- tetragonal Ca-Au-Al compound CaAu₉Al₂ (space group I4₁/amd, No. 141): r2SCAN meta-GGA nearest neighbours (Au–Al) 2.66 Å, nearest neighbours (Au–Au) 2.73 Å, nearest neighbours (Ca–Au) 3.32 Å
- tetragonal Nb-Pd-Al compound Nb₂PdAl (space group P4/mmm, No. 123): r2SCAN meta-GGA nearest neighbours (Nb–Nb) 2.69 Å, nearest neighbours (Pd–Al) 2.69 Å
- orthorhombic KDyMo₂O₈ (potassium dysprosium molybdenum oxide) (space group Pbcn, No. 60): r2SCAN meta-GGA nearest neighbours (Mo–O) 1.72 Å, nearest neighbours (Dy–O) 2.29 Å, nearest neighbours (K–O) 2.71 Å
- rhombohedral Nb-W compound Nb₆W (space group R3̄, No. 148): r2SCAN meta-GGA nearest neighbours (Nb–W) 2.81 Å
- monoclinic K₂SbB₃O₈ (space group P2₁/c, No. 14): r2SCAN meta-GGA nearest neighbours (B–O) 1.36 Å, nearest neighbours (Sb–O) 1.94 Å, nearest neighbours (K–O) 2.62 Å
- SrVO3Cl (space group Pnma): r2SCAN meta-GGA nearest neighbours (V–O) 1.61 Å, nearest neighbours (Sr–O) 2.57 Å, nearest neighbours (O–Cl) 2.99 Å
- monoclinic Pb₄SeCl₆ (space group Cm, No. 8): r2SCAN+rVV10 nearest neighbours (Pb–Cl) 2.85 Å, nearest neighbours (Pb–Se) 2.87 Å
- tetragonal SrCaSi (strontium calcium silicide) (space group P4/nmm, No. 129): r2SCAN meta-GGA nearest neighbours (Ca–Si) 3.03 Å, nearest neighbours (Sr–Si) 3.14 Å
- cubic Tl₂Ta₂O₇ (thallium tantalum oxide) (space group Fd3̄m, No. 227): r2SCAN meta-GGA nearest neighbours (Ta–O) 1.99 Å, nearest neighbours (Tl–O) 2.30 Å
- monoclinic SmCH (space group C2/m, No. 12): r2SCAN meta-GGA nearest neighbours (C–C) 1.30 Å, nearest neighbours (Sm–H) 2.29 Å
- tetragonal Zr-Ti-Mo-Rh compound ZrTiMoRh (space group P4mm, No. 99): r2SCAN meta-GGA nearest neighbours (Ti–Mo) 2.71 Å, nearest neighbours (Ti–Rh) 2.77 Å, nearest neighbours (Zr–Rh) 2.82 Å
- rhombohedral calcium iridate (space group R3̄c, No. 167): r2SCAN meta-GGA nearest neighbours (Ir–O) 2.01 Å, nearest neighbours (Ca–O) 2.25 Å
- orthorhombic Sc-Ti-Pt compound Sc₅TiPt₆ (space group Immm, No. 71): r2SCAN meta-GGA nearest neighbours (Ti–Pt) 2.66 Å, nearest neighbours (Sc–Pt) 2.75 Å
- monoclinic Mg-Zn-Al compound MgZn₂Al₆ (space group C2/m, No. 12): r2SCAN meta-GGA nearest neighbours (Zn–Al) 2.78 Å, nearest neighbours (Al–Al) 2.79 Å, nearest neighbours (Mg–Zn) 2.84 Å
- HgIn5Br6 (space group C2/m): r2SCAN+rVV10 nearest neighbours (In–Br) 2.90 Å, nearest neighbours (Hg–In) 3.48 Å
- monoclinic Pt-Ag-Au compound Pt₂Ag₆Au (space group C2/m, No. 12): r2SCAN meta-GGA nearest neighbours (Ag–Ag) 2.84 Å, nearest neighbours (Pt–Au) 2.84 Å, nearest neighbours (Pt–Ag) 2.85 Å
- BaYCuTe3 (space group P21/m): r2SCAN+rVV10 nearest neighbours (Cu–Te) 2.65 Å, nearest neighbours (Y–Te) 3.01 Å, nearest neighbours (Ba–Te) 3.45 Å
- rhombohedral Sc-Pd-Au-Zn compound Sc₄PdAu₂Zn (space group R3̄m, No. 166): r2SCAN meta-GGA nearest neighbours (Sc–Au) 2.84 Å, nearest neighbours (Sc–Pd) 2.84 Å, nearest neighbours (Sc–Zn) 2.92 Å
- cubic Cs₂InAmI₆ (cesium indium americium iodide) (space group Fm3̄m, No. 225): r2SCAN+rVV10 nearest neighbours (Am–I) 3.10 Å, nearest neighbours (In–I) 3.12 Å, nearest neighbours (Cs–I) 4.40 Å
- monoclinic Zr₃Ni₂Pt₂As₄ (zirconium nickel platinum arsenide) (space group Pm, No. 6): r2SCAN meta-GGA nearest neighbours (Ni–As) 2.35 Å, nearest neighbours (Pt–As) 2.47 Å, nearest neighbours (Zr–As) 2.63 Å, nearest neighbours (Zr–Ni) 2.77 Å
- orthorhombic BaNdAuSe₂S (space group Cmcm, No. 63): r2SCAN+rVV10 nearest neighbours (Au–S) 2.59 Å, nearest neighbours (Au–Se) 2.61 Å, nearest neighbours (Nd–S) 2.86 Å, nearest neighbours (Ba–S) 3.14 Å
- tetragonal CaAs₄ (calcium arsenide) (space group P4₁2₁2, No. 92): r2SCAN+rVV10 nearest neighbours (As–As) 2.42 Å, nearest neighbours (Ca–As) 2.92 Å
- rhombohedral Sr-Pd-Zn-Al compound SrPd₄Zn₂Al (space group R3̄m, No. 166): r2SCAN meta-GGA nearest neighbours (Pd–Al) 2.42 Å, nearest neighbours (Pd–Zn) 2.55 Å, nearest neighbours (Sr–Pd) 3.20 Å
- Cr(NH3)F3 (space group Aem2): r2SCAN+U+rVV10 nearest neighbours (N–H) 1.02 Å, nearest neighbours (H–F) 1.87 Å, nearest neighbours (Cr–F) 1.89 Å